Computed values

crystal; symmetry; theory; result
Cu2H3F6; C2/c; r2SCAN+U; "other spins edge below the valence band top 2.10 eV; other spins edge above the conduction band bottom 2.11 eV"
Pd6BP; R-3; r²SCAN; "states at the Fermi level per eV per atom of its element (Pd 4d) 0.34; states at the Fermi level per eV per atom of its element (B 2p) 0.28; states at the Fermi level per eV per atom of its element (P 3p) 0.73"
LaAsP4; P21/m; r²SCAN; "elastic constant (C44) 31.3 GPa; elastic constant (C55) 26.6 GPa; elastic constant (C66) 34.6 GPa; elastic constant (C15) -20.6 GPa; elastic constant (C25) -2.9 GPa; elastic constant (C35) -11.0 GPa"
FeMnNiS3; P21/m; r2SCAN+rVV10; "log moment slope with log volume 0.41; hydrostatic bulk modulus 28.8 GPa"
FeNi2ZnN; P4/mmm; r²SCAN; "plasma frequency 3.06 eV; rms Fermi velocity 3.33 ×10⁵ m/s; resistivity times mean free path 18.5 ×10⁻¹⁶ Ω m²; lowest plasma frequency 2.71 eV; highest plasma frequency 3.22 eV; resistivity times mean free path along best axis 17.0 ×10⁻¹⁶ Ω m²"
AgCaGe2; P21/m; r²SCAN; "interband ε2 (0.5 eV) 27; interband ε2 (0.75 eV) 23; interband ε2 (1 eV) 19; interband ε2 (1.25 eV) 16; interband ε2 (1.5 eV) 15; interband ε2 (2 eV) 13"
Ti8CoGa2; Immm; r²SCAN; states at the Fermi level 0.59 per eV per atom
La3P2Se; P-3m1; r2SCAN+rVV10; "mean Bader charge (La) 1.66 e; mean Bader charge (P) -1.80 e; mean Bader charge (Se) -1.39 e"
WSr2O5; Cmcm; r²SCAN; "energy above hull 161 meV/atom; cohesive energy 6.03 eV/atom; density 5.45 g/cm³; formation energy with spin-orbit coupling -2.802 eV/atom"
PmCeS3; Pnma; r²SCAN; "electrons per atom (filled shells, Ce 5d) 1.7; electrons per atom (filled shells, Ce 4f) 1.2; band centre from the valence band top (filled shells, Ce 4f) -0.32 eV; electrons per atom (filled shells, Pm 5d) 1.8; electrons per atom (filled shells, S 3p) 4.7; band centre from the valence band top (filled shells, S 3p) -2.98 eV"
Rb2Bi2NpS6; C2/m; r2SCAN+rVV10; "quadrupole coupling size (Bi) 42.0 MHz; highest NQR line (Bi) 6.44 MHz"
Y2InAl; P4/mmm; r²SCAN; bulk modulus 64 GPa